{"compound": "Cu", "space_group": "Fm-3m", "system": "interstitial P, most stable site, P next to 6 Cu, host Cu displaced off the lattice sites", "method": "r2SCAN", "ħω_min of the three P normal modes (frozen host) [meV]": 42, "energy quantum of the second-highest of the three localised phosphorus vibrations with the host held fixed [meV]": 42, "highest vibrational mode energy ħω of P (host atoms fixed) [meV]": 50}
{"compound": "wurtzite ZnO with 8.33% Ca on the cation sublattice", "system": "film orientation (0001), -3% biaxial strain, Zn44Ca4O48 simulation cell, one quasi-random structure", "method": "r2SCAN+rVV10", "remark": "not checked against measurements", "clamped static relative permittivity perpendicular to the c axis": 8.26, "static dielectric constant along c at fixed strain": 8.89}
{"compound": "a-SiO2 with 4.1 OH/nm²", "system": "reaction O-H* + O-SiMe2(NMe2)* → (O)2SiMe2* + HNMe2 (later ligand exchange; following O-H* + SiMe2(NMe2)2 → O-SiMe2(NMe2)* + HNMe2; the grafted Si is bonded to one O of the surface), periodic surface cell, 1.45 nm²", "method": "RPBE//r2SCAN+rVV10", "remark": "r2SCAN+rVV10 missed its lab check on barriers; a lower path may exist; one patch of a glass that a learned potential made", "reaction barrier [eV]": 0.87, "ΔE‡_rev (adsorbed products) [eV]": 1.14}
{"compound": "ZrO2 in the monoclinic P21/c phase, Gd substituting on 3.12% of cation sites and F on 1.56% of anion sites", "system": "zero stress, one Zr31GdO63F special quasirandom structure (SQS)", "method": "PBEsol", "mean static dielectric constant at fixed strain": 20.5, "ε_min^S (static, smallest principal value)": 16.8, "intermediate principal value of the clamped static dielectric tensor": 21.4, "largest principal static relative permittivity ε^S": 23.1}
{"compound": "NH3-mediated Si–Ge bond scission in the SiGe model cluster Si(GeH3)(OH)2-GeH3 in water", "system": "3 additional explicit water molecules, 1 M etchant, associative mechanism", "method": "r2SCAN-D4/SMD//B3LYP-D4", "remark": "this method missed its lab check; the change with temperature is unreliable; ωB97M-V's barriers for Ge and SiGe are far above those from measured etch rates", "log10 of the pseudo-first-order Eyring rate constant per bond in s⁻¹ at 80 °C and 1 mol/L etchant": 1.1}
{"compound": "Si", "system": "gold-hydrogen pair (Au_Si–H_i), charge -1, spin 1/2, about C1 symmetry, nucleus: Si with 3 Si at 2.32 to 2.34 Å, 1 H at 2.40 Å and 1 Au at 2.41 Å, 4.08 Å from the atom with the most spin", "method": "PBEsol on HSE06 geometries", "net unpaired spin inside the atomic Voronoi polyhedron [electrons]": 0.011}
{"compound": "a-Al2O3 (7.2 OH/nm²)", "system": "tetrakis(dimethylamido)molybdenum adsorbed on a full inhibitor layer of acetylacetone (enol) (bound by Hacac + OH* → C5H7O2* + H2O; 3.6 per nm²), less one molecule per cell,, simulation cell cross-section 1.11 nm²", "method": "transition-state theory on optB88-vdW//r2SCAN+rVV10", "remark": "not checked against measurements; one patch of a glass that a learned potential made; the slab has a lower form; with estimated vibrations", "Arrhenius E_des for intact molecular desorption at 250 °C [eV]": 0.93, "log10 of the first-order rate constant for molecular desorption in s⁻¹ at 150 °C": 7.6, "log10 of the first-order rate constant for molecular desorption in s⁻¹ at 250 °C": 9.7, "log10 of the first-order rate constant for molecular desorption in s⁻¹ at 350 °C": 11.1}
{"compound": "(110) surface of molybdenum with a 2×1 superstructure of oxygen in threefold hollows at half-monolayer coverage", "system": "N atom (in C8H24N4Ta; bonded to 2 C and Ta; one of 3 alike) of reacted Ta(NMe2)5 (split into C8H24N4Ta (on Mo and O) and C2H6N (on Mo)), 0.89 nm⁻² coverage", "method": "r2SCAN on r2SCAN+rVV10 geometries", "remark": "other products may be lower; the hole is probably overscreened in this small cell", "q_Bader(N) with the core hole (hole charge included) [e]": -1.17, "screening electrons gained by the adsorbate with the core hole (Bader count, which overstates charge transfer)": 0.62}
{"compound": "KHg2", "space_group": "Imma", "system": "r2SCAN structure, axes a < b < c", "method": "r2SCAN + spin-orbit coupling", "ballistic-limit conductance per cross-sectional area, current crossing the (001) plane [×10¹⁵ S/m²]": 0.352, "ballistic-limit conductance per cross-sectional area, current crossing the (100) plane [×10¹⁵ S/m²]": 0.390, "ballistic-limit conductance per cross-sectional area, current crossing the (010) plane [×10¹⁵ S/m²]": 0.434, "ballistic-limit conductance per cross-sectional area, current crossing the (110) plane [×10¹⁵ S/m²]": 0.402, "ballistic-limit conductance per cross-sectional area, current crossing the (101) plane [×10¹⁵ S/m²]": 0.377, "ballistic-limit conductance per cross-sectional area, current crossing the (011) plane [×10¹⁵ S/m²]": 0.380}
{"compound": "surface reaction Ta(NH3)F4(ads) → Ta(NH2)(HF)F3(ads) on N-terminated ε-TaN(10-11)", "method": "harmonic transition-state theory on RPBE//rev-vdW-DF2", "remark": "only an estimate, as no saddle converged", "log10(k_1/s⁻¹), forward step, T = 200 °C": -8.1, "log10(k_1/s⁻¹), forward step, T = 300 °C": -4.2, "log10(k_1/s⁻¹), forward step, T = 400 °C": -1.5, "log10 of the reverse rate constant in s⁻¹ at 300 °C": 3.4}
{"compound": "potarite (PdHg)", "space_group": "P4/mmm", "system": "r2SCAN structure", "method": "r2SCAN + spin-orbit coupling + Boltzmann transport with a constant mean free path", "remark": "the same calculation in r2SCAN missed its lab check", "ordinary Hall coefficient R_0 at 295 K in a weak field parallel to a (negative for electron-like carriers) [×10⁻¹⁰ m³/C]": -0.330, "low-field ordinary Hall coefficient R_H at 295 K for B ∥ c [×10⁻¹⁰ m³/C]": 0.146, "low-field ordinary Hall constant at 295 K, averaged over field directions (positive if hole-like) [×10⁻¹⁰ m³/C]": -0.171}
{"compound": "clean W(110)", "system": "reaction Hf(OtBu)4 → Hf(OtBu)3* + OtBu* (Hf(OtBu)4 = tetrakis(tert-butoxo)hafnium) at a full inhibitor layer of butylphosphonic acid (bound by BuPO3H2 → PC4H10O3* + ½ H2; 5.4 per nm²), simulation cell cross-section 1.48 nm²", "method": "optB88-vdW//r2SCAN+rVV10", "remark": "not checked against measurements; a structure isn't fully relaxed; a surface atom is drawn up, over an unknown barrier; the top may be a constrained point on the way into the layer", "E_TS − E(separated reactants) [eV]": 8.49, "TS energy on the inhibited surface relative to that on the uninhibited surface, each at its best site [eV]": 10.91}